Calculated properties

1. isolated Cu adatom on Cu(100) with in-surface W at a concentration of 1/4 ML: RPBE (remark: not checked against measurements; the search for paths was incomplete; a lower route may have been missed; a lower site may have been missed; the added element's arrangement is assumed) hopping diffusion barrier in the easiest direction 0.483 eV, barrier for exchange with a surface atom 0.079 eV